Formula & Symmetry & Theory & Crystal density [g cm⁻³] & ΔE vs. competing phases [meV per atom] & Cohesive energy (E_coh) [eV/atom] \\
\hline
Cd3HgS4 & P-43m & r2SCAN+rVV10 & 5.50 & 15 & 2.75 \\